First-principles data

Compound & Symmetry & Case & Theory & Remark & Result & experiment \\
\hline
MnSn2 & I4/mcm & -2.25% biaxial strain in the (100) plane & WC & - & density of electronic states g(E) within roughly 0.2 eV on either side of the Fermi level 0.530 states/eV per atom; degree of spin polarisation around E$_{F}$ -32.64 %; highest spin magnetic moment among all atomic sites 2.210 μB & unstrained MnSn2 (CuAl2 (C16) type, I4/mcm): ordered moment 2.36 μB (for Mn, 77 K, neutron diffraction) \\
rutile NbO$_{2}$ & - & pressurized to 12 GPa & r2SCAN+rVV10 & - & density of electronic states g(E) within roughly 0.2 eV on either side of the Fermi level 0.419 states/eV per atom & - \\
ordered In$_{0.5}$Al$_{0.5}$P$_{0.5}$Sb$_{0.5}$ & R3m & - & PBE & - & density of electronic states g(E) within roughly 0.2 eV on either side of the Fermi level 0.067 states/eV per atom & - \\
rock-salt GeC & Fm-3m & - & WC & - & density of electronic states g(E) within roughly 0.2 eV on either side of the Fermi level 0.429 states/eV per atom; avg. Fermi velocity v$_{F}$ 7.005 10⁵ m/s & - \\
FeB-type TiSi & Pnma & +0.5% uniaxial strain along [010] & PBEsol & - & density of electronic states g(E) within roughly 0.2 eV on either side of the Fermi level 0.293 states/eV per atom; strain-induced change in total energy 0.221 meV per atom; uniaxial stress (tension positive) 1.101 GPa & - \\
VSi & Fm-3m & - & PBE & - & density of electronic states g(E) within roughly 0.2 eV on either side of the Fermi level 1.002 states/eV per atom; avg. Fermi velocity v$_{F}$ 3.538 10⁵ m/s; C$_{11}$ 308.6 GPa; C$_{12}$ 55.24 GPa; C$_{44}$ -4.28 GPa & - \\
L12 CuNi$_{3}$ & - & pressurized to 6 GPa & r2SCAN & doubtful & density of electronic states g(E) within roughly 0.2 eV on either side of the Fermi level 0.867 states/eV per atom; degree of spin polarisation around E$_{F}$ -63.81 % & - \\
rock-salt ScBi & Fm-3m & - & r2SCAN & - & density of electronic states g(E) within roughly 0.2 eV on either side of the Fermi level 0.153 states/eV per atom; avg. Fermi velocity v$_{F}$ 6.267 10⁵ m/s; Voigt–Reuss–Hill shear modulus 36.44 GPa; Young's modulus E in the Hill approximation 91.81 GPa; C$_{11}$ 143.1 GPa; C$_{12}$ 23.96 GPa & - \\